First-principles data

We ran harmonic transition-state theory on optB88-vdW//rev-vdW-DF2 on the reaction Mo((CH3)3CN)2N* → Mo((CH3)3CN)2* + N* on Mo/N-terminated β-Mo2N(001) (remark: the same calculation in rev-vdW-DF2 missed its lab check on barriers; the program warned about an electronic state) and found that its log10 of the forward rate constant in s⁻¹ (200 °C) is 7.2, its log10 of the forward rate constant in s⁻¹ (300 °C) is 8.3, its log10 of the forward rate constant in s⁻¹ (400 °C) is 9.1 and its log10 of the backward rate constant in s⁻¹ (300 °C, per site at unit coverages) is 1.9. When the bond scission of adsorbed CH$_{3}$CO that gives CH$_{2}$CO* and H* on rhodium (111) is calculated with harmonic transition-state theory on RPBE//rev-vdW-DF2, the log10 of the forward rate constant in s⁻¹ (200 °C) is 2.9, the log10 of the forward rate constant in s⁻¹ (300 °C) is 4.5, the log10 of the forward rate constant in s⁻¹ (400 °C) is 5.6 and the log10 of the backward rate constant in s⁻¹ (300 °C, per site at unit coverages) is 8.1. We ran harmonic transition-state theory on rev-vdW-DF2 on the transfer of one H atom from adsorbed Cp to the Mo(321) surface to leave adsorbed cyclo[CCHCHCHCH] (remark: this method missed its lab check on barriers) and found that its log10 of the forward rate constant in s⁻¹ (200 °C) is 6.9, its log10 of the forward rate constant in s⁻¹ (300 °C) is 8.0, its log10 of the forward rate constant in s⁻¹ (400 °C) is 8.7 and its log10 of the backward rate constant in s⁻¹ (300 °C, per site at unit coverages) is 5.0. When Al(CH$_{3}$)I$_{2}$_ad → Al(CH$_{3}$)I_ad + I_ad on Al-terminated γ-TiAl (110) is calculated with harmonic transition-state theory on r2SCAN+rVV10//rev-vdW-DF2 (remark: the same calculation in rev-vdW-DF2 missed its lab check on barriers; the slab's lower magnetic state isn't used), the log10 of the forward rate constant in s⁻¹ (200 °C) is 12.0, the log10 of the forward rate constant in s⁻¹ (300 °C) is 12.0, the log10 of the forward rate constant in s⁻¹ (400 °C) is 12.0, the log10 of the backward rate constant in s⁻¹ (300 °C, per site at unit coverages) is 11.9 and the log10 of the reaction probability per collision from the gas (300 °C) is 0.0. We ran harmonic transition-state theory on RPBE//rev-vdW-DF2 on H* + TiI$_{2}$* → HI* + TiI* on Al-terminated Al$_{3}$Ti(110) (remark: only an estimate, as no saddle converged) and found that its log10 of the forward rate constant in s⁻¹ (200 °C, per site at unit coverages) is -4.9, its log10 of the forward rate constant in s⁻¹ (300 °C, per site at unit coverages) is -1.7, its log10 of the forward rate constant in s⁻¹ (400 °C, per site at unit coverages) is 0.5 and its log10 of the backward rate constant in s⁻¹ (300 °C, per site at unit coverages) is 11.4. We ran harmonic transition-state theory on RPBE//rev-vdW-DF2 on the reaction RuI* → Ru* + I* on Ru(0001) (remark: a pose with a barely broken bond is lower; an earlier saddle may be higher) and found that its log10 of the forward rate constant in s⁻¹ (200 °C) is 11.6, its log10 of the forward rate constant in s⁻¹ (300 °C) is 11.7 and its log10 of the forward rate constant in s⁻¹ (400 °C) is 11.8. When the conversion of adsorbed Ti(NH)F$_{2}$ to adsorbed Ti(HF)NF on the N/Ti-terminated TiN(100) surface is calculated with harmonic transition-state theory on rev-vdW-DF2 (remark: this method missed its lab check on barriers), the log10 of the forward rate constant in s⁻¹ (200 °C) is -17.0, the log10 of the forward rate constant in s⁻¹ (300 °C) is -11.7, the log10 of the forward rate constant in s⁻¹ (400 °C) is -8.0 and the log10 of the backward rate constant in s⁻¹ (300 °C) is 11.5. We ran harmonic transition-state theory on optB88-vdW//rev-vdW-DF2 on the reaction Cu(acac)2* → Cu(acac)* + acac* on Al-terminated θ-CuAl2(001) precovered with 15.9 Al per nm² (1.83 nm² cell, acac: acetylacetonate) (remark: the same calculation in rev-vdW-DF2 missed its lab check on clean surfaces' barriers; a bond is so stretched that an adsorbate may be little more than its pieces; an adsorbed state may be short-lived; it may split as it lands; the saddle is mainly another motion than the bond's breaking; may be too fast, as any rise to the separated fragments isn't counted) and found that its log10 of the forward rate constant in s⁻¹ (200 °C) is 12.3, its log10 of the forward rate constant in s⁻¹ (300 °C) is 12.3 and its log10 of the forward rate constant in s⁻¹ (400 °C) is 12.3. We ran harmonic transition-state theory on optB88-vdW//rev-vdW-DF2 on the reaction C2* → 2 C* on W(110) (remark: the same calculation in rev-vdW-DF2 missed its lab check on barriers) and found that its log10 of the forward rate constant in s⁻¹ (200 °C) is -6.3, its log10 of the forward rate constant in s⁻¹ (300 °C) is -2.8, its log10 of the forward rate constant in s⁻¹ (400 °C) is -0.4 and its log10 of the backward rate constant in s⁻¹ (300 °C, per site at unit coverages) is -1.1. We ran harmonic transition-state theory on rev-vdW-DF2 on *SiFI₃ → *SiI₃ + *F on Mo₃Si(110) (Si-terminated) (remark: this method missed its lab check on barriers) and found that its log10 of the forward rate constant in s⁻¹ (200 °C) is -3.8, its log10 of the forward rate constant in s⁻¹ (300 °C) is -0.8, its log10 of the forward rate constant in s⁻¹ (400 °C) is 1.3, its log10 of the backward rate constant in s⁻¹ (300 °C, per site at unit coverages) is -1.4 and its log10 of the reaction probability per collision from the gas (300 °C) is 0.0. We ran harmonic transition-state theory on r2SCAN+rVV10//rev-vdW-DF2 on the bond scission of adsorbed CHNH$_{2}$ that gives NH$_{2}$* and CH* on the Si-terminated (111) surface of CoSi$_{2}$ (remark: the same calculation in rev-vdW-DF2 missed its lab check on barriers) and found that its log10 of the forward rate constant in s⁻¹ (200 °C) is 4.8, its log10 of the forward rate constant in s⁻¹ (300 °C) is 6.3, its log10 of the forward rate constant in s⁻¹ (400 °C) is 7.4 and its log10 of the backward rate constant in s⁻¹ (300 °C, per site at unit coverages) is 2.3. When the Cu(111) surface reaction iPr-MeAMD(ad) + H$_{2}$O(ad) → H(iPr-MeAMD)(ad) + OH(ad) (HiPr-amd: N,N'-diisopropylacetamidine, iPr-amd: N,N'-diisopropylacetamidinate) is calculated with harmonic transition-state theory on r2SCAN+rVV10//rev-vdW-DF2 (remark: the same calculation in rev-vdW-DF2 missed its lab check on barriers), the log10 of the forward rate constant in s⁻¹ (200 °C, per site at unit coverages) is 10.6, the log10 of the forward rate constant in s⁻¹ (300 °C, per site at unit coverages) is 10.6, the log10 of the forward rate constant in s⁻¹ (400 °C, per site at unit coverages) is 10.6 and the log10 of the backward rate constant in s⁻¹ (300 °C, per site at unit coverages) is 10.0. When the reaction SiF2I2* → SiFI2* + F* on Si-terminated IrSi(011) (axes b < a < c) is calculated with harmonic transition-state theory on RPBE//rev-vdW-DF2 (remark: only an estimate, as no saddle converged; the reactant is unbound in this method, so this means little), the log10 of the forward rate constant in s⁻¹ (200 °C) is 7.0, the log10 of the forward rate constant in s⁻¹ (300 °C) is 8.1 and the log10 of the forward rate constant in s⁻¹ (400 °C) is 8.8. When loss of one Cl atom from adsorbed RuCl$_{2}$ to the surface, forming RuCl* and Cl*, on Al-terminated RuAl(100) is calculated with harmonic transition-state theory on rev-vdW-DF2 (remark: this method missed its lab check on barriers), the log10 of the forward rate constant in s⁻¹ (200 °C) is 9.3, the log10 of the forward rate constant in s⁻¹ (300 °C) is 9.9, the log10 of the forward rate constant in s⁻¹ (400 °C) is 10.3 and the log10 of the backward rate constant in s⁻¹ (300 °C, per site at unit coverages) is 4.7. When CH$_{3}$C(CH)C(CH$_{2}$)CH$_{3}$(a) → CH$_{3}$C(C)C(CH$_{2}$)CH$_{3}$(a) + H(a) on the (110) face of CsCl-prototype RuSi terminated by both Ru and Si is calculated with harmonic transition-state theory on optB88-vdW//rev-vdW-DF2 (remark: the same calculation in rev-vdW-DF2 missed its lab check on barriers), the log10 of the forward rate constant in s⁻¹ (200 °C) is 8.8, the log10 of the forward rate constant in s⁻¹ (300 °C) is 9.8, the log10 of the forward rate constant in s⁻¹ (400 °C) is 10.5 and the log10 of the backward rate constant in s⁻¹ (300 °C, per site at unit coverages) is 9.4. We ran harmonic transition-state theory on RPBE//rev-vdW-DF2 on the elementary step SiCl$_{2}$N(CH$_{3}$)$_{2}$* → N(CH$_{3}$)$_{2}$* + SiCl$_{2}$* on NiSi(111) with mixed Ni/Si termination and found that its log10 of the forward rate constant in s⁻¹ (200 °C) is 6.5, its log10 of the forward rate constant in s⁻¹ (300 °C) is 7.8, its log10 of the forward rate constant in s⁻¹ (400 °C) is 8.7 and its log10 of the backward rate constant in s⁻¹ (300 °C, per site at unit coverages) is 3.5.